{"formula": "amorphous mixed oxide of indium, gallium and zinc in the atomic proportions 3:1:1", "case": "O atom (bonded to 4 In; 3.91 Å from the defect) at interstitial H (charge -1; as H on metal; nearest metals In at 1.8 Å, In at 2.2 Å, In at 2.8 Å, Ga at 3.6 Å and In at 3.6 Å)", "xc": "HSE06 on r²SCAN geometries", "remark": "such values missed their lab check; a learned potential made the glass; the structure isn't a minimum in HSE06; usually not the lowest form at this charge; includes a lasting rearrangement of the glass", "C_Q(¹⁷O) [MHz]": 3.47}